DFT results

crystal; case; functional; remark; IR intensity per cell with the field normal to the surface [km/mol]
α-cristobalite SiO2(101) with 4.9 single silanols per nm²; "band of the bend of OH bonded to Si (mixed with the Si-O stretch of OH bonded to Si; motion of the slab's own bonds; one mode per cell) at the reacting site before the step O-SiMe3* + SiH2Cl2 → O-SiH2Cl* + SiMe3Cl (earlier: SiMe3(NMe2) binds at O-H and loses NMe2 as HNMe2), 1.6 nm² cell"; PBEsol; not checked against measurements; 5.2
otherwise bare Si(001)(2×1) capped by a single Ge layer; band of the symmetric Si-H stretch of SiH2 bonded to two Ge (one mode per cell) at the reacting site before the step SiH2* → SiH* + H* (bridging neighbouring atoms of two dimers in one row (Ge and Ge)), 2.4 nm² cell; r2SCAN+rVV10; not checked against measurements; 30
β-Si3N4(0001) with 6.0 NH2 and 6.0 NH per nm²; band of the N-H stretch of weakly hydrogen-bonded NH bonded to two Si (one mode per cell) at the reacting site after the step N-H* + Ru(EtCp)(dmpd) → N-Ru(EtCp)* + Hdmpd (dmpd = 2,4-dimethylpentadienyl), 1.5 nm² cell; rev-vdW-DF2; "not checked against measurements; the product may have lower forms"; 8.1
Ge(100)-(2×1):H,SH (one of each per dimer, SH at the same end of every dimer in a row); "band of the antisymmetric C-H stretch of CH3 bonded to N (the lower in wavenumber of 2 such; 9 modes per cell) at the reacting site after the step S-H* + Hf(NMe2)4 → S-Hf(NMe2)3* + HNMe2, 1.3 nm² cell"; rev-vdW-DF2; "not checked against measurements; the product may have lower forms"; 130
bare Mo(110); band of the C-H stretch of CH bonded to two C and O (one mode per cell) at the reacting site after the step AlMe2(OiPr) → AlMe(OiPr)* + Me*, 1.1 nm² cell; rev-vdW-DF2; "not checked against measurements; the product may have lower forms"; 16
hydroxylated α-Al2O3(0001), with 15.3 bridging OH per nm²; "band of the C-C stretch of CH bonded to two C and Ru (mixed with the bend of CH bonded to two C and Ru; the lower in wavenumber of 2 such; 2 modes per cell) at the reacting site after the step O-H* + Ru(EtCp)2 → O-Ru(EtCp)* + EtCpH, 1.4 nm² cell"; rev-vdW-DF2; "not checked against measurements; the product may have lower forms"; 0.3
amorphous InGaZnO4 with 6.9 OH per nm²; band of the Ga-O stretch of O bonded to Ga and W (one mode per cell) at the reacting site before the step O-WF5* + H2O → O-WF4(OH)* + HF (earlier: WF6 binds at O-H and loses F as HF), 1.2 nm² cell; PBEsol; "not checked against measurements; one small patch, and a learned potential made the glass; less sure, as it couples to atoms that were held"; 18
Ru(0001), with a quarter layer of O in hcp hollows (2×2); band of the symmetric Pt-C stretch of CH3 bonded to Pt (one mode per cell) at the reacting site after the step Pt(MeCp)Me3 → C9H15Pt* + H* (Pt(MeCp)Me3 dissociates at a C-H bond of the ring's methyl), 1.0 nm² cell; r2SCAN+rVV10; "not checked against measurements; the product may have lower forms"; 9.1
HfO2(-111) (monoclinic, hydroxylated, terminal OH 2.3/nm², bridging OH 2.3/nm²); band of the O-H stretch of hydrogen-bonded OH bonded to two Hf (one mode per cell) at the reacting site after the step O-H* + SiH3(NSi2H6) → O-SiH3* + disilazane, 1.3 nm² cell; PBEsol; "not checked against measurements; the product may have lower forms"; 35